First-principles data

At the DFT-PBEsol level, CaIn3 (P63/mmc) shows a density of states within about 0.4 eV of the Fermi level of 0.503 states/eV per atom.
At the DFT (r2SCAN) level, the Y_Ba defect (18-fold site) in hexagonal Ba3Ga5 (P63/mmc, hexagonal) (1 of 12 replaced) shows a density of states within about 0.4 eV of the Fermi level of 0.399 states/eV per atom.
At the rev-vdW-DF2 level, the neutral Sb_i defect in tetragonal LaPt3Sb (I4mm, tetragonal) (cell size N_atoms = 25) shows a density of states within about 0.4 eV of the Fermi level of 0.481 states/eV per atom.
At the hybrid DFT (HSE06) level, a neutral W-on-Ge antisite (next to 9 Mo and 1 W) in WMo9Ge6 (C2) (32-atom cell) shows a density of states within about 0.4 eV of the Fermi level of 0.489 states/eV per atom.
According to DFT (r2SCAN), orthorhombic Nb3SnC (Cmcm, orthorhombic) has a density of states within about 0.4 eV of the Fermi level of 0.552 states/eV per atom.
At the DFT-PBEsol level, the neutral V_Au defect in hexagonal Ba4Rh2AuZn (P-6m2, hexagonal) (cell size N_atoms = 32) shows a density of states within about 0.4 eV of the Fermi level of 0.741 states/eV per atom.
At the DFT-PBEsol level, the Cr_Fe defect in hexagonal MnFe (P-6m2, hexagonal) (1 of 18 replaced) shows a density of states within about 0.4 eV of the Fermi level of 1.180 states/eV per atom.
According to vdW-DF-cx, the neutral Mg_Co defect in monoclinic Mg2RuCoSb2 (C2/c, monoclinic) (cell size N_atoms = 24) has a density of states within about 0.4 eV of the Fermi level of 0.564 states/eV per atom, a spin polarisation near the Fermi level of -0.61 %, a net spin moment of the cell of 0.459 μB and a largest spin moment on one atom of 0.258 μB.
According to DFT (r2SCAN), the neutral V_Ni defect in tetragonal Zr4NiCu (I422, tetragonal) (cell size N_atoms = 24) has a density of states within about 0.4 eV of the Fermi level of 1.113 states/eV per atom.
At the OFR2 level, the neutral C_i defect in rhombohedral Ti2WTa2C5 (R3m, rhombohedral) (cell size N_atoms = 40) shows a density of states within about 0.4 eV of the Fermi level of 0.258 states/eV per atom.
According to hybrid DFT (HSE06), the neutral Fe_Mn defect (4-fold site) in monoclinic FeMn2S4 (Cm, monoclinic) (cell size N_atoms = 28) has a density of states within about 0.4 eV of the Fermi level of 0.149 states/eV per atom, a spin polarisation near the Fermi level of -17.06 %, a net spin moment of the cell of 1.133 μB and a largest spin moment on one atom of 4.124 μB.
At the hybrid DFT (HSE06) level, orthorhombic BaCuGa2 (Cmcm, orthorhombic) shows a density of states within about 0.4 eV of the Fermi level of 0.360 states/eV per atom.
At the DFT-PBEsol level, tetragonal Ca4Pd2N (I4/mmm, tetragonal) shows a density of states within about 0.4 eV of the Fermi level of 0.432 states/eV per atom.
At the DFT (r2SCAN) level, the neutral Y_Ga defect (5-fold site) in monoclinic YPtGa4 (P21/m, monoclinic) (cell size N_atoms = 24) shows a density of states within about 0.4 eV of the Fermi level of 0.291 states/eV per atom.
At the optB88-vdW level, the neutral V_La defect in tetragonal La2Pd3RuGe4 (P-4m2, tetragonal) (cell size N_atoms = 30) shows a density of states within about 0.4 eV of the Fermi level of 0.494 states/eV per atom.
According to DFT-PBEsol, the Mn_Si defect in CrB-type zirconium monosilicide (1 of 12 replaced) has a density of states within about 0.4 eV of the Fermi level of 0.473 states/eV per atom, a spin polarisation near the Fermi level of -0.07 %, a net spin moment of the cell of 1.124 μB and a largest spin moment on one atom of 1.221 μB.
At the DFT-PBEsol level, the Sn_Ga defect in cubic FeCo2Ga (Fm-3m, cubic) (1 of 8 replaced) shows a density of states within about 0.4 eV of the Fermi level of 0.545 states/eV per atom, a spin polarisation near the Fermi level of -23.17 %, a net spin moment of the cell of 40.77 μB and a largest spin moment on one atom of 2.800 μB.
At the optB88-vdW level, the neutral V_Ir defect (5-fold site) in tetragonal La2Ir3NiP4 (P-4m2, tetragonal) (cell size N_atoms = 40) shows a density of states within about 0.4 eV of the Fermi level of 0.498 states/eV per atom.
At the DFT-PBEsol level, the neutral B_i defect in tetragonal MnCo2Ga4 (P4/mmm, tetragonal) (cell size N_atoms = 28) (remark: doubtful: it relaxed to a cell whose proportions differ from the given one's by over 8%) shows a density of states within about 0.4 eV of the Fermi level of 0.595 states/eV per atom, a spin polarisation near the Fermi level of -8.59 %, a net spin moment of the cell of 2.334 μB and a largest spin moment on one atom of 1.727 μB.
At the DFT (r2SCAN) level, a neutral Pd-on-Pt antisite in FePtPdCu (I-4m2) (32-atom cell) shows a density of states within about 0.4 eV of the Fermi level of 0.407 states/eV per atom, a spin polarisation near the Fermi level of -41.02 %, a net spin moment of the cell of 32.05 μB and a largest spin moment on one atom of 3.477 μB.
At the r²SCAN+D3(BJ)-ATM level, Rh4ZnGe2 (P4/mmm) shows a density of states within about 0.4 eV of the Fermi level of 0.335 states/eV per atom.
At the DFT (r2SCAN) level, S substituting for O in Ti2OF5 (Imm2) (1 in 4) shows a density of states within about 0.4 eV of the Fermi level of 0.360 states/eV per atom, a spin polarisation near the Fermi level of 87.64 %, a net spin moment of the cell of 4 μB and a largest spin moment on one atom of 0.502 μB.
According to DFT-PBEsol, the As_Si defect in CrB-type yttrium monosilicide (Cmcm, orthorhombic) (1 of 16 replaced) has a density of states within about 0.4 eV of the Fermi level of 0.528 states/eV per atom.
At the DFT (r2SCAN) level, the Cr_W defect in hexagonal ditungsten trinitride (1 of 16 replaced) shows a density of states within about 0.4 eV of the Fermi level of 0.375 states/eV per atom.